Simulation summary

formula & case & method & remark & segregation energy from the same defect in bulk NiSi2 (negative if bound) [eV] \\
\hline
diffusion of the Si vacancy along the Σ11 (113)[1-10] symmetric tilt grain boundary in fluorite NiSi2 & - & RPBE & not checked against measurements & -0.50 \\
diffusion of the Ni self-interstitial along the coincidence interface of Si-terminated NiSi2(111) with Ti-terminated TiN(111) & matched at 7:12 surface cells, rotated by 10.9°, TiN strained by -2.8% and -2.8% & DFT-PBEsol & the same calculation in r2SCAN missed its lab check; an idealized interface & -1.71 \\